compound & case & method & remark & result \\
\hline
bare TiN(100) & reaction MoCl5 → MoCl4* + Cl* at a full inhibitor layer of octylphosphonic acid (bound by OctPO3H2 → PC8H18O3* + ½ H2; 5.0 per nm²), 1.78 nm² cell, gas at 10 Pa & transition-state theory on rev-vdW-DF2//r2SCAN+rVV10 & not checked against measurements; a product has no bond to the surface, and might desorb; an unconfirmed saddle; with estimated vibrations & log10 of the reverse rate constant in s⁻¹ (400 °C) -0.7 \\
bare Cu(111) & reaction Ru(tmm)(CO)3 → Ru(tmm)(CO)2* + CO* (Ru(tmm)(CO)3 = tricarbonyl(trimethylenemethane)ruthenium) at a full inhibitor layer of trichloro(propyl)silane (bound by Si(nPr)Cl3 → SiC3H7Cl2* + Cl*; 2.0 per nm²), less one molecule per cell,, 1.48 nm² cell, gas at 10 Pa & transition-state theory on rev-vdW-DF2//r2SCAN+rVV10 & not checked against measurements; a higher saddle may lie on the way; the inhibitors move aside, over an unknown barrier; with estimated vibrations & log10 of the reverse rate constant in s⁻¹ (250 °C) 4.8; log10 of the forward rate per site in s⁻¹, ignoring the reverse reaction (250 °C) 0.2 \\